First-principles data

| Crystal | Symmetry | Case | Theory | Remark | Result |
|---|---|---|---|---|---|
| Al2N5Sc2Y | C2/m | (100) facet, d_slab = 13.8 Å | PBE | - | electron affinity 4.72 eV |
| As6In7Sb | I-4m2 | neutral In monovacancy (site 4 of 4), 28-atom supercell, referenced to the pure elements | PBE+D3 | doubtful: it includes the strain energy of another functional's geometry | formation energy E_f 2.16 eV |